Calculated properties

| Compound | System | Theory | Remark | Result |
|---|---|---|---|---|
| H-transfer step from adsorbed CH<sub>2</sub>CH to the Ru(10-15) surface, CH<sub>2</sub>CH* → C<sub>2</sub>H<sub>2</sub>* + H* | - | r2SCAN+rVV10//rev-vdW-DF2 | not checked against measurements | ΔE of reaction with adsorbates at infinite separation -0.67 eV |
| amorphous SiO<sub>2</sub> surface bearing 4.1 OH groups per nm² | reaction [C5H9O2]* + Hf(NMe2)4 → NMe2* + [C5H9O2]Hf(NMe2)3 (Hf(NMe2)4 = tetrakis(dimethylamido)hafnium) at a full inhibitor layer of pivalic acid (bound by tBuCOOH + OH* → C5H9O2* + H2O; 2.8 per nm²), less one molecule per cell,, cell footprint 1.45 nm² | optB88-vdW//r2SCAN+rVV10 | not checked against measurements; one patch of a glass that a learned potential made; the separated products may be too high; the slab has a lower form | ΔE, separated reactants → separated products -0.55 eV |